First-principles data

h-BN, pair made of a missing boron atom and a beryllium substitutional on boron, at the measured lattice, charge -1, spin 1/2, about C1 symmetry, nucleus: B with 3 N at 1.42 to 1.50 Å, 4.08 Å from the atom with the most spin
functional: PBEsol on HSE06 geometries
isotropic ¹¹B hyperfine coupling a: 11.7 MHz
axial ¹¹B hyperfine coupling b (A∥ = a + 2b): 1.96 MHz
quadrupole coupling eQVzz/h of ¹¹B: 2.90 MHz
net spin on the atom (in its Voronoi cell): 0.011 electrons

cubic diamond (C), pair made of beryllium on a lattice site and boron on a lattice site, charge 0, spin 1/2, about Cs symmetry, nucleus: B with 3 C at 1.53 to 1.54 Å and 1 Be at 2.03 Å, part of the defect, 2.82 Å from the atom with the most spin
functional: DD-PBE0 on HSE06 geometries
remark: probably depends on the cell's size
isotropic ¹¹B hyperfine coupling a: -2.86 MHz
axial ¹¹B hyperfine coupling b (A∥ = a + 2b): 1.44 MHz
quadrupole coupling eQVzz/h of ¹¹B: 4.97 MHz
net spin on the atom (in its Voronoi cell): 0.000 electrons

4H-SiC, pair made of a carbon-on-silicon antisite defect and a boron substitutional on silicon, 4H polytype, charge 0, spin 1/2, on the quasi-cubic site of Si and the quasi-cubic site of Si, about C1 symmetry, nucleus: B with 3 C at 1.64 Å, part of the defect, 2.64 Å from the atom with the most spin
functional: r2SCAN on HSE06 geometries
remark: in a test radical the isotropic part was over 25% off the all-electron value
isotropic ¹¹B hyperfine coupling a: 1.68 MHz
axial ¹¹B hyperfine coupling b (A∥ = a + 2b): 1.19 MHz

w-AlN, pair made of a missing nitrogen atom and a boron substitutional on aluminum, charge +2, spin 1/2, about Cs symmetry, nucleus: B with 3 N at 1.52 to 1.53 Å, part of the defect, 3.68 Å from the atom with the most spin
functional: DD-PBE0 on HSE06 geometries
isotropic ¹¹B hyperfine coupling a: -0.40 MHz
axial ¹¹B hyperfine coupling b (A∥ = a + 2b): 0.81 MHz
quadrupole coupling eQVzz/h of ¹¹B: 3.68 MHz
net spin on the atom (in its Voronoi cell): 0.038 electrons